Computed values

With r2SCAN+rVV10, we obtain for a t-ZrO2 (001) slab in vacuum (P42/nmc, 6 cation layers) (indexing cell 3.6 Å × 3.6 Å × 5.2 Å, O-to-NH substitution density of 1 per 26 Å² per side) (remark: not checked against measurements) a mean cation Bader charge Q_B in cation layer 1 from the surface, averaged over the upper and lower faces of 2.56 e, a mean cation Bader charge Q_B in cation layer 2 from the surface, averaged over the upper and lower faces of 2.67 e and a mean cation Bader charge Q_B in cation layer 3 from the surface, averaged over the upper and lower faces of 2.68 e.

With r2SCAN+rVV10, we obtain for a free-standing (010) film of 6 cation layers cut from monoclinic (P21/c) HfO2 (at -1.5% biaxial strain, bare) (remark: not checked against measurements) a mean cation Bader charge Q_B in cation layer 1 from the surface, averaged over the upper and lower faces of 2.60 e, a mean cation Bader charge Q_B in cation layer 2 from the surface, averaged over the upper and lower faces of 2.63 e and a mean cation Bader charge Q_B in cation layer 3 from the surface, averaged over the upper and lower faces of 2.64 e.

Calculations on a free-standing (-101) film of 16 cation layers cut from monoclinic (P21/c) Hf0.5Zr0.5O2 (Hf and Zr in alternate planes, bare) with r2SCAN+rVV10 (remark: not checked against measurements) yield a mean cation Bader charge Q_B in cation layer 1 from the surface, averaged over the upper and lower faces of 2.59 e, a mean cation Bader charge Q_B in cation layer 2 from the surface, averaged over the upper and lower faces of 2.66 e, a mean cation Bader charge Q_B in cation layer 3 from the surface, averaged over the upper and lower faces of 2.66 e, a mean cation Bader charge Q_B in cation layer 4 from the surface, averaged over the upper and lower faces of 2.67 e, a mean cation Bader charge Q_B in cation layer 5 from the surface, averaged over the upper and lower faces of 2.66 e and a mean cation Bader charge Q_B in cation layer 6 from the surface, averaged over the upper and lower faces of 2.66 e.

Calculations on the 6-cation-layer unsupported (112) slab of anatase TiO2 (space group I41/amd) (1 × (O → 2 F) per face per cell, cell area 29 Å²) with r2SCAN+rVV10 (remark: not checked against measurements) yield a mean cation Bader charge Q_B in cation layer 1 from the surface, averaged over the upper and lower faces of 2.33 e, a mean cation Bader charge Q_B in cation layer 2 from the surface, averaged over the upper and lower faces of 2.35 e and a mean cation Bader charge Q_B in cation layer 3 from the surface, averaged over the upper and lower faces of 2.36 e.

Calculations on a free-standing (0001) film of 3 cation layers cut from wurtzite (P63mc) ZnO (2×2 cell, with 2 × (OH⁻ added on the positive face and H⁺ added on the negative face) per 36 Å² cell) with r2SCAN+rVV10 (remark: not checked against measurements) yield a ⟨q_Bader⟩ of cations in cation layer 1 (numbered from the surface that P points to) of 1.29 e, a ⟨q_Bader⟩ of cations in cation layer 2 (numbered from the surface that P points to) of 1.27 e and a ⟨q_Bader⟩ of cations in cation layer 3 (numbered from the surface that P points to) of 1.26 e.